Computed values

[r2SCAN] PtAl₂ (No. 225), one extra Cl atom, on a Pt site, having kicked out the Pt atom (remark: not checked against measurements): formation energy relative to that of Cl's most stable site (extreme Pt-rich limit, where a native defect costs no energy) = 0.00 eV, formation energy relative to that of Cl's most stable site (extreme Al-rich limit, where a native defect costs no energy) = 1.36 eV, formation energy relative to that of Cl's most stable site (chemical potentials midway between their two extremes) = 0.62 eV